Calculated properties

wurtzite AlN (space group P63mc), Li on Al's site next to a vacancy of N, charge +2, spin 1/2, about Cs symmetry, nucleus: Al with 4 N at 1.87 to 1.88 Å, 1.88 Å from the atom with the most spin by r2SCAN on HSE06 geometries → quadrupole coupling constant C_Q(²⁷Al) -2.07 MHz, Voronoi spin population of the atom -0.001 electrons